According to binary-encounter-Bethe (BEB) theory on G0W0 levels//ωB97X-D3(BJ), gaseous CF3Br (name: bromotrifluoromethane) (remark: not checked against measurements) has a position of the maximum in the electron ionisation cross-section of 94 eV.